DFT results

We ran r²SCAN+rVV10 on a surface O atom (bonded to 3 Hf, and to Si of the adsorbate; 1.2 Å below the adsorbate-free surface's top heavy atom) beside reacted SiH3Cl (split into SiH3 (on Hf and O) and Cl (on Hf)) on hydroxylated m-HfO₂(1̄11) with terminal and bridging OH coverages of 2.3 and 2.3 nm⁻² (coverage 0.76 per nm²) (remark: other products may be lower) and found that its shortest O–Hf bond length is 2.24 Å, its largest bonded O–Hf distance is 2.34 Å and its distance from surface O to the bonded Si atom of the adsorbate is 1.83 Å.